DFT results

At the DFT-LDA level, As substituting for O (site 4 of 4) in Na2MgH4S2O8 (P-1) (1 in 16) shows a net spin magnetisation per cell of 1 μB and a maximum site-projected spin moment of 0.504 μB.
At the r²SCAN level, Hf$_{3}$Co$_{2}$Zn$_{3}$ (P$\bar{6}$2m) shows a calculated energy band gap of 0.00 eV.